Simulation summary

reaction Ir(acac)3(g) + 6 HCHO(g) → Ir(s) + 9/2 C2H4(g) + 12 CO(g) + 15/2 H2(g), acac: acetylacetonate by rev-vdW-DF2 (remark: this method missed its lab check, putting depositions too far uphill) -> reaction energy (electronic) 12.31 eV, ΔG_rxn (200 °C, each gas at 1 bar) -1.68 eV, ΔG_rxn (300 °C, each gas at 1 bar) -4.15 eV, ΔG_rxn (400 °C, each gas at 1 bar) -6.61 eV
reaction Mo(C6H6)2(g) + 6 O2(g) → Mo(s) + C6H6(g) + 6 CO2(g) + 3 H2(g) by RPBE//rev-vdW-DF2 (remark: this method missed its lab check, putting depositions too far uphill) -> reaction energy (electronic) -25.07 eV, ΔG_rxn (200 °C, each gas at 1 bar) -27.14 eV, ΔG_rxn (300 °C, each gas at 1 bar) -27.51 eV, ΔG_rxn (400 °C, each gas at 1 bar) -27.88 eV
reaction 7 NiSi2(s) + Ni(CO)4(g) → 8 NiSi(s) + 2 SiO2(s) + 4 SiC(s) by RPBE//rev-vdW-DF2 (remark: this method missed its lab check, putting depositions too far uphill) -> reaction energy (electronic) -11.51 eV, ΔG_rxn (200 °C, each gas at 1 bar) -9.56 eV, ΔG_rxn (300 °C, each gas at 1 bar) -9.16 eV, ΔG_rxn (400 °C, each gas at 1 bar) -8.76 eV
reaction Co(acac)2(g) + 2 SiH2Cl2(g) → CoSi2(s) + 3 C2H2(g) + 4 CO(g) + 4 H2(g) + 4 HCl(g), acac: acetylacetonate by rev-vdW-DF2 (remark: this method missed its lab check, putting depositions too far uphill) -> reaction energy (electronic) 14.52 eV, ΔG_rxn (200 °C, each gas at 1 bar) 4.92 eV, ΔG_rxn (300 °C, each gas at 1 bar) 3.23 eV, ΔG_rxn (400 °C, each gas at 1 bar) 1.52 eV
reaction Rh(C2H4)2(acac)(g) + 3/4 chd(g) → Rh(s) + 5/4 C6H6(g) + 2 C2H4(g) + 2 CO(g) + 11/4 H2(g), acac: acetylacetonate, chd: 1,3-cyclohexadiene by rev-vdW-DF2 (remark: this method missed its lab check, putting depositions too far uphill) -> reaction energy (electronic) 3.16 eV, ΔG_rxn (200 °C, each gas at 1 bar) -1.81 eV, ΔG_rxn (300 °C, each gas at 1 bar) -2.67 eV, ΔG_rxn (400 °C, each gas at 1 bar) -3.53 eV
net ALD reaction MoBr₄(g) + 4/3 Si₃H₈(g) → MoSi₂(s) + 16/3 H₂(g) + 2 SiBr₂(g) by RPBE//rev-vdW-DF2 (remark: this method missed its lab check, putting depositions too far uphill) -> reaction energy (electronic) -0.89 eV, ΔG_rxn (200 °C, each gas at 1 bar) -3.69 eV, ΔG_rxn (300 °C, each gas at 1 bar) -4.21 eV, ΔG_rxn (400 °C, each gas at 1 bar) -4.73 eV
the reaction Ru(PF3)5(g) + 5/2 O2(g) → Ru(s) + 5 POF3(g) by RPBE//rev-vdW-DF2 (remark: this method missed its lab check, putting depositions too far uphill) -> reaction energy (electronic) -11.27 eV, ΔG_rxn (200 °C, each gas at 1 bar) -12.16 eV, ΔG_rxn (300 °C, each gas at 1 bar) -12.33 eV, ΔG_rxn (400 °C, each gas at 1 bar) -12.50 eV
the reaction PtSi(s) + Pt(CH3)2(cod)(g) → Pt2Si(s) + 11/2 C(s) + 9/2 CH4(g), cod: 1,5-cyclooctadiene by r2SCAN+rVV10//rev-vdW-DF2 (remark: this method missed its lab check, putting depositions too far uphill) -> reaction energy (electronic) -5.54 eV, ΔG_rxn (200 °C, each gas at 1 bar) -7.97 eV, ΔG_rxn (300 °C, each gas at 1 bar) -8.42 eV, ΔG_rxn (400 °C, each gas at 1 bar) -8.86 eV
reaction Ru(acac)2(CO)2(g) + 6 Al(CH3CH(CH2)CH3)3(g) → RuAl6(s) + 2 CH3CCC(CH3)O(g) + 7 CH3CH(CH3)CH3(g) + 11 CH3C(CH2)CH3(g) + 2 CO(g) + H2(g) + 2 H2O(g), acac: acetylacetonate by optB88-vdW//rev-vdW-DF2 (remark: this method missed its lab check, putting depositions too far uphill) -> reaction energy (electronic) 7.61 eV, ΔG_rxn (200 °C, each gas at 1 bar) -7.00 eV, ΔG_rxn (300 °C, each gas at 1 bar) -9.80 eV, ΔG_rxn (400 °C, each gas at 1 bar) -12.57 eV
the reaction 1/2 [RhCl(CO)2]2(g) + 1/2 [AlCl3]2(g) + 2 H2(g) → RhAl(s) + 2 CO(g) + 4 HCl(g) by optB88-vdW//rev-vdW-DF2 (remark: this method missed its lab check, putting depositions too far uphill) -> reaction energy (electronic) 3.41 eV, ΔG_rxn (200 °C, each gas at 1 bar) 1.24 eV, ΔG_rxn (300 °C, each gas at 1 bar) 0.82 eV, ΔG_rxn (400 °C, each gas at 1 bar) 0.40 eV
reaction Ir(Me-amd)(CO)2(g) + SiH2Cl2(g) → IrSi(s) + 1/2 CH3CHNCH3(g) + 1/2 CH3NCCH2(g) + CH2NH(g) + 2 CO(g) + 2 HCl(g), Me-amd: N,N'-dimethylacetamidinate by rev-vdW-DF2 (remark: this method missed its lab check, putting depositions too far uphill) -> reaction energy (electronic) 3.17 eV, ΔG_rxn (200 °C, each gas at 1 bar) 0.20 eV, ΔG_rxn (300 °C, each gas at 1 bar) -0.35 eV, ΔG_rxn (400 °C, each gas at 1 bar) -0.91 eV
the reaction Ni(CH2CHCH2)Cp(g) + SiH3CH3(g) → NiSi(s) + CpH(g) + CH3CHCH2(g) + 1/2 H2(g) + CH3(g) by RPBE//rev-vdW-DF2 (remark: this method missed its lab check, putting depositions too far uphill) -> reaction energy (electronic) 0.02 eV, ΔG_rxn (200 °C, each gas at 1 bar) -1.02 eV, ΔG_rxn (300 °C, each gas at 1 bar) -1.23 eV, ΔG_rxn (400 °C, each gas at 1 bar) -1.44 eV
reaction 3 Ir(Me-amd)(CO)2(g) + 5 SiH3N(CH3)2(g) → Ir3Si5(s) + 3 CH3CHNCH3(g) + 5 CH3NCH2(g) + 3 HCN(g) + 6 CO(g) + 23/2 H2(g), Me-amd: N,N'-dimethylacetamidinate by optB88-vdW//rev-vdW-DF2 (remark: this method missed its lab check, putting depositions too far uphill) -> reaction energy (electronic) 11.28 eV, ΔG_rxn (200 °C, each gas at 1 bar) -3.63 eV, ΔG_rxn (300 °C, each gas at 1 bar) -6.25 eV, ΔG_rxn (400 °C, each gas at 1 bar) -8.89 eV
reaction 2 RuH2(PF3)4(g) + Si3H8(g) → Ru2Si3(s) + 8 PF3(g) + 6 H2(g) by optB88-vdW//rev-vdW-DF2 (remark: this method missed its lab check, putting depositions too far uphill) -> reaction energy (electronic) 0.90 eV, ΔG_rxn (200 °C, each gas at 1 bar) -6.87 eV, ΔG_rxn (300 °C, each gas at 1 bar) -8.33 eV, ΔG_rxn (400 °C, each gas at 1 bar) -9.77 eV
reaction 6 AlH3(N(CH3)3)(g) + 1/2 [ScI3]2(g) → Al3Sc(s) + 3 AlI(g) + 6 N(CH3)3(g) + 9 H2(g) by r2SCAN+rVV10//rev-vdW-DF2 (remark: this method missed its lab check, putting depositions too far uphill) -> reaction energy (electronic) 6.08 eV, ΔG_rxn (200 °C, each gas at 1 bar) -1.27 eV, ΔG_rxn (300 °C, each gas at 1 bar) -2.69 eV, ΔG_rxn (400 °C, each gas at 1 bar) -4.13 eV
the reaction NiCp(NO)(g) + 3 SiH2I2(g) → NiSi2(s) + SiI2(g) + 2 C2H2(g) + CO(g) + NH3(g) + 4 HI(g) by optB88-vdW//rev-vdW-DF2 (remark: this method missed its lab check, putting depositions too far uphill) -> reaction energy (electronic) 5.22 eV, ΔG_rxn (200 °C, each gas at 1 bar) 1.50 eV, ΔG_rxn (300 °C, each gas at 1 bar) 0.78 eV, ΔG_rxn (400 °C, each gas at 1 bar) 0.06 eV